DFT results

At the Boltzmann equation in r²SCAN+U, with Mg's mass set to 68 level, Cu2MgO4 (P2/m) (temperature: 300, mass of: Mg, mass: 68.0) shows a share of the lattice thermal conductivity that is tunnelling between modes at 300 K by the Boltzmann equation in r2SCAN+U, with one element's mass changed of 1.27 %, a share of the heat-carrying phonons' scattering that is by four-phonon collisions at 300 K by the Boltzmann equation in r2SCAN+U, with one element's mass changed of 9.3 %, a free path beyond which half of the heat is carried at 300 K by the Boltzmann equation in r2SCAN+U, with one element's mass changed of 31.1 nm, a lattice thermal conductivity along a at 300 K by the Boltzmann equation in r2SCAN+U, with one element's mass changed of 7.28 W/(m K), a lattice thermal conductivity along b at 300 K by the Boltzmann equation in r2SCAN+U, with one element's mass changed of 41.12 W/(m K) and a lattice thermal conductivity along c at 300 K by the Boltzmann equation in r2SCAN+U, with one element's mass changed of 7.55 W/(m K). According to Boltzmann equation in r²SCAN+U, with Zn's mass set to 24.3, Zn₂Mo₃O₈ (P6₃mc, #186) (temperature: 300, mass of: Zn, mass: 24.3) has a share of the lattice thermal conductivity that is tunnelling between modes at 300 K by the Boltzmann equation in r2SCAN+U, with one element's mass changed of 3.00 %, a share of the heat-carrying phonons' scattering that is by four-phonon collisions at 300 K by the Boltzmann equation in r2SCAN+U, with one element's mass changed of 3.0 %, a free path beyond which half of the heat is carried at 300 K by the Boltzmann equation in r2SCAN+U, with one element's mass changed of 59.1 nm, a lattice thermal conductivity along a at 300 K by the Boltzmann equation in r2SCAN+U, with one element's mass changed of 14.53 W/(m K), a lattice thermal conductivity along b at 300 K by the Boltzmann equation in r2SCAN+U, with one element's mass changed of 14.53 W/(m K) and a lattice thermal conductivity along c at 300 K by the Boltzmann equation in r2SCAN+U, with one element's mass changed of 7.54 W/(m K). At the Boltzmann equation in r²SCAN+U, with Al's mass set to 69.7 level, CoAl(BO₃)₂ (R-3, #148) (temperature: 300, grain: 20, mass of: Al, mass: 69.7) shows a share of the lattice thermal conductivity that is tunnelling between modes at 300 K by the Boltzmann equation in r2SCAN+U, with one element's mass changed of 1.00 %, a share of the heat-carrying phonons' scattering that is by four-phonon collisions at 300 K by the Boltzmann equation in r2SCAN+U, with one element's mass changed of 2.0 %, a free path beyond which half of the heat is carried at 300 K by the Boltzmann equation in r2SCAN+U, with one element's mass changed of 99.8 nm, a lattice thermal conductivity along a at 300 K by the Boltzmann equation in r2SCAN+U, with one element's mass changed of 38.80 W/(m K), a lattice thermal conductivity along b at 300 K by the Boltzmann equation in r2SCAN+U, with one element's mass changed of 38.80 W/(m K) and a lattice thermal conductivity along c at 300 K by the Boltzmann equation in r2SCAN+U, with one element's mass changed of 33.90 W/(m K). According to Boltzmann equation in r²SCAN+U, with K's mass set to 12, KCuO₂ (Cmcm, #63) (temperature: 300, mass of: K, mass: 12.0) has a share of the lattice thermal conductivity that is tunnelling between modes at 300 K by the Boltzmann equation in r2SCAN+U, with one element's mass changed of 3.38 %, a share of the heat-carrying phonons' scattering that is by four-phonon collisions at 300 K by the Boltzmann equation in r2SCAN+U, with one element's mass changed of 15.0 %, a free path beyond which half of the heat is carried at 300 K by the Boltzmann equation in r2SCAN+U, with one element's mass changed of 16.0 nm, a lattice thermal conductivity along a at 300 K by the Boltzmann equation in r2SCAN+U, with one element's mass changed of 2.65 W/(m K), a lattice thermal conductivity along b at 300 K by the Boltzmann equation in r2SCAN+U, with one element's mass changed of 4.10 W/(m K) and a lattice thermal conductivity along c at 300 K by the Boltzmann equation in r2SCAN+U, with one element's mass changed of 17.29 W/(m K). According to Boltzmann equation in r²SCAN+U, with O's mass set to 48, delafossite AgCoO₂ (R-3m, #166) (temperature: 300, grain: 50, mass of: O, mass: 48.0) has a share of the lattice thermal conductivity that is tunnelling between modes at 300 K by the Boltzmann equation in r2SCAN+U, with one element's mass changed of 0.15 %, a share of the heat-carrying phonons' scattering that is by four-phonon collisions at 300 K by the Boltzmann equation in r2SCAN+U, with one element's mass changed of 10.3 %, a free path beyond which half of the heat is carried at 300 K by the Boltzmann equation in r2SCAN+U, with one element's mass changed of 63.7 nm, a lattice thermal conductivity along a at 300 K by the Boltzmann equation in r2SCAN+U, with one element's mass changed of 60.15 W/(m K), a lattice thermal conductivity along b at 300 K by the Boltzmann equation in r2SCAN+U, with one element's mass changed of 60.15 W/(m K) and a lattice thermal conductivity along c at 300 K by the Boltzmann equation in r2SCAN+U, with one element's mass changed of 29.93 W/(m K). At the Boltzmann equation in r²SCAN+U, with Zr's mass set to 183.8 level, ZrW3O8 (P3m1) (temperature: 300, mass of: Zr, mass: 183.8) shows a share of the lattice thermal conductivity that is tunnelling between modes at 300 K by the Boltzmann equation in r2SCAN+U, with one element's mass changed of 1.75 %, a share of the heat-carrying phonons' scattering that is by four-phonon collisions at 300 K by the Boltzmann equation in r2SCAN+U, with one element's mass changed of 3.4 %, a free path beyond which half of the heat is carried at 300 K by the Boltzmann equation in r2SCAN+U, with one element's mass changed of 73.7 nm, a lattice thermal conductivity along a at 300 K by the Boltzmann equation in r2SCAN+U, with one element's mass changed of 13.27 W/(m K), a lattice thermal conductivity along b at 300 K by the Boltzmann equation in r2SCAN+U, with one element's mass changed of 13.27 W/(m K) and a lattice thermal conductivity along c at 300 K by the Boltzmann equation in r2SCAN+U, with one element's mass changed of 8.53 W/(m K). At the Boltzmann equation in r²SCAN+U, with Co's mass set to 27 level, 2H-CuCoO₂ (temperature: 300, mass of: Co, mass: 27.0) shows a share of the lattice thermal conductivity that is tunnelling between modes at 300 K by the Boltzmann equation in r2SCAN+U, with one element's mass changed of 0.11 %, a share of the heat-carrying phonons' scattering that is by four-phonon collisions at 300 K by the Boltzmann equation in r2SCAN+U, with one element's mass changed of 9.7 %, a free path beyond which half of the heat is carried at 300 K by the Boltzmann equation in r2SCAN+U, with one element's mass changed of 132.2 nm, a lattice thermal conductivity along a at 300 K by the Boltzmann equation in r2SCAN+U, with one element's mass changed of 125.18 W/(m K), a lattice thermal conductivity along b at 300 K by the Boltzmann equation in r2SCAN+U, with one element's mass changed of 125.18 W/(m K) and a lattice thermal conductivity along c at 300 K by the Boltzmann equation in r2SCAN+U, with one element's mass changed of 104.86 W/(m K). According to Boltzmann equation in r²SCAN+U, with Ca's mass set to 137, Ca₃WO₆ (R-3, #148) (temperature: 300, mass of: Ca, mass: 137.0) has a share of the lattice thermal conductivity that is tunnelling between modes at 300 K by the Boltzmann equation in r2SCAN+U, with one element's mass changed of 5.38 %, a share of the heat-carrying phonons' scattering that is by four-phonon collisions at 300 K by the Boltzmann equation in r2SCAN+U, with one element's mass changed of 3.7 %, a free path beyond which half of the heat is carried at 300 K by the Boltzmann equation in r2SCAN+U, with one element's mass changed of 96.6 nm, a lattice thermal conductivity along a at 300 K by the Boltzmann equation in r2SCAN+U, with one element's mass changed of 6.96 W/(m K), a lattice thermal conductivity along b at 300 K by the Boltzmann equation in r2SCAN+U, with one element's mass changed of 6.96 W/(m K) and a lattice thermal conductivity along c at 300 K by the Boltzmann equation in r2SCAN+U, with one element's mass changed of 5.89 W/(m K).